* SiHN(CH3)2* → N(CH3)2* + SiH* reaction on silicon-terminated PtSi(011) (axes b < a < c): optB88-vdW//rev-vdW-DF2 (remark: not checked against measurements) reaction energy for separately adsorbed reactants and products 0.05 eV
* single Ca adatom on freestanding graphene with a divacancy passivated by 4 H atoms, one per edge atom: rev-vdW-DF2 on r2SCAN+rVV10 geometries (remark: the same calculation in r2SCAN+rVV10 missed its lab check) binding energy at the most stable site, relative to the free atom (positive = bound) 1.31 eV, transition-state energy for penetration relative to the free atom 0.73 eV, energy of the lowest-energy site referenced to the adatom on the pristine sheet -0.40 eV, transition-state energy of through-layer migration, adatom on the pristine layer as reference 1.64 eV
* amorphous SiO2 with one added Rb atom, q = +1 e, Fermi level in mid-gap, arithmetic mean over the global-minimum sites of the cells: DD-PBE0 on r2SCAN geometries (remark: not checked against measurements; a learned potential made the glass) solution energy relative to an isolated Rb atom -3.73 eV
* Hf0.5Zr0.5O2:Lu (Pca2₁, 6.25% cation-site substitution, 1.56% of O sites vacant for charge balance), (111) film, biaxial strain ε = +2%, one quasi-random cation arrangement in a Hf15Zr15Lu2O63 cell: r2SCAN+rVV10 effective CN of Lu 6.3, average length of bonds to Lu 2.230 Å, effective CN of Hf 6.6, average length of bonds to Hf 2.141 Å, effective CN of Zr 6.5, average length of bonds to Zr 2.149 Å
* [Co(C2H4NO2)(OH)(H2O)3] in aqueous solution, octahedral, quartet, ligand bound by 1 amine N and 1 carboxyl O; ligand, in any protonation state: glycinate: ωB97M-V/SMD//B3LYP-D4 with 12 explicit outer waters summed IAO partial charge of the outer waters -0.04 e
* P21/c-phase Hf0.5Zr0.5O2 doped with silicon (6.25% of cations) and containing uncompensated oxygen vacancies (1.56% of oxygen sites), zero stress, one Hf15Zr15Si2O63 special quasirandom structure (SQS): r2SCAN+rVV10 (remark: not checked against measurements) polycrystalline bulk modulus in the Hill approximation 203 GPa, VRH shear modulus 90 GPa
* an O vacancy holding one H in amorphous In-Sn-Zn oxide (In:Sn:Zn = 3:1:2), 11 sampled sites that can trap electrons, Fermi level at the conduction band minimum: DFT-HSE06 (remark: a learned potential made the glass; not checked against measurements) proportion of sites with a stable charge of +1 100 %
* SiGe (F-43m) with 6.25% of the Si atoms replaced by N (1.5×10²¹ cm⁻³), neutral dopants arranged periodically in an ordered alloy, fixed undoped r2SCAN cell, without spin-orbit interaction: LAK on r2SCAN geometries (remark: not checked against measurements; one dopant per cell can't show mixed charge states) free-carrier-to-dopant ratio n_free/N_dop (carriers in host bands) 0.00
* cleavage of the Si–O bond by H3PO4 in water for the Si(OSiH3)(OH)2-OSiH3 cluster model of SiO2, 3 additional explicit water molecules, 1 M etchant, associative mechanism: r2SCAN-D4/SMD//B3LYP-D4 (remark: this method missed its lab check; in ωB97M-V/SMD it lies below a neighboring minimum, so is no barrier from that side) ΔG_TS1 referenced to the separate reactants (Si–O bond making and H transfer, T = 25 °C) 49.3 kJ/mol, free energy at 25 °C of the third activated complex (cleavage of the Si-O bond) with the separated reactants taken as zero 54.7 kJ/mol
* amorphous InGaZnO_x (In/Ga/Zn molar ratio 3/1/2), O atom (bonded to 2 In and 1 Zn; 2.92 Å from the defect) at an O vacancy (charge +2; the missing O was bonded to 1 In, 1 Ga and 2 Zn; nearest metals Zn at 2.6 Å, Zn at 2.9 Å, Ga at 3.1 Å, In at 3.1 Å and In at 3.4 Å): DFT-r2SCAN (remark: such values missed their lab check; a learned potential made the glass; includes a lasting rearrangement of the glass) ¹⁷O QCC (C_Q) 6.40 MHz, quadrupole asymmetry parameter η 0.48
* amorphous Si3N4 with 4.3 NH2 and 4.3 NH per nm², reaction N-[C4H8O]* + HfCp(NMe2)3 → N-Hf(C5H5)(NMe2)2* + [C4H8O]NMe2* (HfCp(NMe2)3 = (cyclopentadienyl)tris(dimethylamido)hafnium) at a full inhibitor layer of butanal (bound by butanal → C4H8O*; 0.9 per nm²), 1.16 nm² cell, gas at 10 Pa: transition-state theory on rev-vdW-DF2//r2SCAN+rVV10 (remark: not checked against measurements; a structure isn't fully relaxed; from a constrained structure, not a true saddle; its edge-sharing tetrahedra may be unusually reactive; one patch of a glass that a learned potential made; the final products' energy is unknown; the slab has a lower form; with estimated vibrations) log10 of the net turnover frequency in s⁻¹ at 150 °C, neglecting competing reactions -58.1, log10 of the net turnover frequency in s⁻¹ at 250 °C, neglecting competing reactions -47.8, log10 of the net turnover frequency in s⁻¹ at 350 °C, neglecting competing reactions -40.8
* MoC in P-6m2, no. 187, Al_Mo, rich conditions defined by equilibrium with the elemental solids or by vacancy formation energies falling to zero, other intermetallic or compound phases disregarded: DFT-r2SCAN (remark: not checked against measurements) defect formation energy of dissolved Al, Mo-rich chemical potentials, bulk Al reference 2.87 eV, defect formation energy of dissolved Al, C-rich chemical potentials, bulk Al reference 2.45 eV
* F-covered AlN(0001) (3 F per 4 topmost Al), Al atom (in C2H6Al; bonded to 2 C, and to 2 F of the surface) of reacted AlMe2Cl (split into C2H6Al (on Al and F) and Cl (on Al)), areal coverage of 1.00 per square nanometer: r2SCAN ΔSCF on r2SCAN+rVV10 geometries (remark: not checked against measurements; the slab has an unscreened polarization field; other products may be lower) ΔBE(Al 2p3/2) vs. Al bonded to 2 C and Cl in AlMe2Cl(g) 1.04 eV, initial-state part of the Al 2p3/2 shift (relative to Al bonded to 2 C and Cl in gaseous AlMe2Cl) 1.96 eV, final-state (screening) part of the Al 2p3/2 shift (relative to Al bonded to 2 C and Cl in gaseous AlMe2Cl) -0.92 eV
* SiI4 adsorbed on bare W(110), coverage 0.88 per nm², reacted: split into Si (on W) and 4 × I (on W), 4 I-Si bonds opened: r2SCAN+rVV10 (remark: this method missed its lab check) adsorption energy of the reacted state relative to the gas-phase molecule (negative if exothermic) -9.16 eV
* wurtzite Al0.75Sc0.25N in which Ca replaces 4.17% of the cations and O replaces 4.17% of the anions, zero stress, one Al34Sc12Ca2N46O2 special quasirandom structure (SQS): DFT-PBEsol (remark: the same calculation in r2SCAN+rVV10 missed its lab check) electromechanical coupling factor kt² 18.5 %
* amorphous SiO2 with 4.1 OH/nm², gain peak (mostly the O-H stretch of hydrogen-bonded OH bonded to Si; the lower in wavenumber of 2 such) in the infrared difference spectrum (after less before, reacting groups only, field normal to the surface, 20 cm-1 line width) of the step O-SiHCl2* + H2O → O-SiHCl(OH)* + HCl (earlier: SiHCl3 binds at O-H and loses Cl as HCl), A_cell = 1.5 nm²: r2SCAN+rVV10 (remark: not checked against measurements; one small patch, and a learned potential made the glass; the product may have lower forms) IR intensity gain per cell, expressed as a single line of equal peak height 5.5 km/mol
* gaseous LuBr3⁺, doublet, cation of: lutetium tribromide: ωB97X-D3(BJ) harmonic frequency ω_1 (of 6 modes, lowest first) 39 cm⁻¹, harmonic frequency ω_2 (of 6 modes, lowest first) 42 cm⁻¹, harmonic frequency ω_3 (of 6 modes, lowest first) 129 cm⁻¹, harmonic frequency ω_4 (of 6 modes, lowest first) 189 cm⁻¹, harmonic frequency ω_5 (of 6 modes, lowest first) 242 cm⁻¹, harmonic frequency ω_6 (of 6 modes, lowest first) 289 cm⁻¹
* the gas-phase reaction SnH3(nPr) → SnH2 + C3H8: CCSD(T)//PBE0-D3(BJ) (remark: not checked against measurements) enthalpy of reaction at 298 K 51.6 kJ/mol
* gaseous Mo(OH)2I2: r2SCAN-D4//ωB97X-D3(BJ) (remark: the singlet is spin-contaminated, so the true gap may be twice this) singlet–triplet energy difference (singlet minus triplet) 40.5 kJ/mol
* the aqueous cleavage of the B-O bond of [BF3-OH]⁻ by HF, 3 further explicit waters, etchant at 1 mol/L, direct path with no adduct: ωB97M-V/C-PCM//B3LYP-D4 (remark: this method missed its lab check) relative Gibbs energy of the pre-reactive complex (25 °C, separated reactants as zero) 9.4 kJ/mol, free-energy barrier from the separated reactants for B–F bond formation and B–O bond cleavage at 25 °C 113.8 kJ/mol, ΔG of the product complex vs. separated reactants (25 °C) -8.6 kJ/mol
* zinc-blende BP, Cr_B, charge state 0, 3 unpaired spins, defect concentration 1e20 cm⁻³: PBEsol (partly with r2SCAN force constants) + T-matrix and Boltzmann transport (remark: the same calculation in r2SCAN missed its lab check; leaves out scattering by the defect's spin or reorientation; rough, as its electronic state depends on the k-points; sensitive to a small gap between the defect's levels) κL at 200 K 110 W/m·K, κL at 400 K 76.5 W/m·K, κL at 600 K 60.8 W/m·K
* GaF3(01-12) surface at a six-coordinate site, reaction Ga* + F* + HCl(g) → GaCl* + HF(g) at a top Ga atom (originally bonded to 6 F), A = 2.01 nm² per surface cell: RPBE//r2SCAN+rVV10 (remark: not checked against measurements) ΔE_rxn for the ligand-uptake step -0.12 eV
* reaction MoOCl4(g) + CO(g) → Mo(s) + CO2(g) + 2 Cl2(g): CCSD(T) with measured sublimation enthalpies enthalpy of reaction at 298 K 2.68 eV
* Al3Nb in I4/mmm, Cl on Al's site, the 4d Al site, D022 structure: LAK + defect scattering theory (remark: not checked against measurements; only the initial slope, as a whole at.% may add far less; may not be converged with the cell's size) orientationally averaged specific residual resistivity (dilute limit) 172 μΩ cm per at.%